DFT results

Compound	Space group	Case	Theory	Remark	Result
Tl8Al	I4/mmm, no. 139	-	rev-vdW-DF2	-	density of states within about 0.2 eV of the Fermi level 0.458 states/eV per atom
Cu2Ag	P63/mmc, no. 194	-	optB86b-vdW	-	density of states within about 0.2 eV of the Fermi level 0.278 states/eV per atom
Co2Al2Sn	P-3m1, no. 164	-	r2SCAN-L	-	theoretical band gap 0.00 eV
In4AlN3As2	Cm, no. 8	under uniaxial strain of +2% in the [010] direction, other dimensions fixed	r2SCAN	-	density of states within about 0.2 eV of the Fermi level 0.057 states/eV per atom; energy relative to the unstrained cell 3.736 meV/atom; uniaxial stress, positive in tension 3.215 GPa
C12H10Cl2HgN2O4	P-1, no. 2	external pressure of 0.5 GPa	r2SCAN+D3(BJ)	-	mean electron mass 4.68 electron masses
Ca3Fe2O5Br2	I4/mmm	-4.5% biaxial strain in the (001) plane	rev-vdW-DF2	-	volume 14.7 Å³ per atom
Gd2Zn2In	P4/mbm, no. 127	-	PBEsol	-	volume 22.3 Å³ per atom
CaZnSeTe	R3m, no. 160	-	AM05	doubtful: the cell is unstable against strain in DFT	elastic constant C11 42.39 GPa; elastic constant C12 25.13 GPa; elastic constant C13 26.56 GPa; elastic constant C33 85.30 GPa; elastic constant C44 -9.23 GPa
EuPd5	P6/mmm	on the lattice of EuNi5	PBEsol	-	spin polarisation near the Fermi level 70.08 %; largest spin moment on one atom 6.364 μB
Ba3Au4In2	C2/m	-1.6% uniaxial strain along [010]	r2SCAN	-	lattice constant a 12.67 Å; lattice constant b 4.736 Å; lattice constant c 9.695 Å; density 8.940 g/cm³; mean distance to the nearest neighbour 3.003 Å; shortest distance from Ba to its first shell of neighbours 3.312 Å
SrTi2HfO6	P-6m2, no. 187	same cell size and shape as SrAl2HfO6	r2SCAN	-	theoretical band gap 0.00 eV
C22H19NOSe	P1, no. 1	external pressure of 2 GPa	r2SCAN+rVV10	-	theoretical band gap 2.17 eV
In4Ga2N3As3	P3m1, no. 156	-	MACE-MPA-0 (machine-learned potential)	-	volume 20.3 Å³ per atom
TiGe	Cmmm, no. 65	same cell size and shape as TiSi	HSE06	-	theoretical band gap 0.00 eV
Nb5Mn4Co	P4/mmm	-	r2SCAN	-	net moment 0.18 μB per atom
Co2NiSn	P4/mmm, no. 123	same cell size and shape as Co2NiGa	HSEsol	-	net moment 0.85 μB per atom
ScSiO	R-3m, no. 166	same cell size and shape as YSiO	HSE06	-	theoretical band gap 0.82 eV
Al5Ga2P6As	R3m, no. 160	-	PET-OMat-S (machine-learned potential)	-	volume 21.2 Å³ per atom
Si3Ge7	I-4m2	+2.4% uniaxial strain along [100]	GFN1-xTB (tight binding)	-	energy relative to the unstrained cell 3.999 meV/atom; uniaxial stress, positive in tension 2.181 GPa
InGa2B3As6	P3m1, no. 156	-	HSE06	-	theoretical band gap 0.00 eV
ZrRuCoAl	F-43m, no. 216	same cell size and shape as ZrRuCoGa	HSE06	-	largest spin moment on one atom 0.001 μB
orthorhombic URe2	-	-	PBEsol	-	energy of formation 0.06 eV per atom
NbRuCoAl	Pmmm, no. 47	-	r2SCAN	-	bulk modulus 210 GPa
ScAl3BN5	Cm, no. 8	same cell size and shape as GaAl3BN5	PBEsol	-	hole mass (harmonic mean over directions) 1.757 m_e
EuSrTi2O6	I-42m, no. 121	external pressure of 4 GPa	PBEsol	-	lattice constant a 5.415 Å; lattice constant c 7.800 Å; density 6.262 g/cm³; mean distance to the nearest neighbour 2.059 Å; shortest distance from Sr to its first shell of neighbours 2.547 Å; longest distance from Sr to its first shell of neighbours 2.944 Å
FeCo4Al5	P4/mmm, no. 123	-	PBEsol	-	net moment 0.03 μB per atom
Ag2CdGeTe3Se	Cm	-	HISS	-	volume 30.5 Å³ per atom
Pb3SeTe2	P-3m1, no. 164	-	r2SCAN	-	theoretical smallest direct gap 0.922 eV
NaCa3Ta2O9	P-3m1, no. 164	-	MACE-MPA-0 (machine-learned potential)	without LO-TO splitting	top optical phonon 851 cm⁻¹
InGa4AsPSb3	P1	-	MACE-MPA-0 (machine-learned potential)	-	energy of formation -0.19 eV per atom
Pt4CoAl5	P4/mmm, no. 123	[001], [100] shear strain component = +1.5%	PBEsol+DMFT	-	largest lasting moment of a d shell in the paramagnet 0.399 μB; largest instantaneous moment of a d shell 1.350 μB; mass enhancement of the quasiparticles 1.310
Mn5Pt4Au	P4/mmm	spins alternating (110) planes	PBEsol	-	volume 14.2 Å³ per atom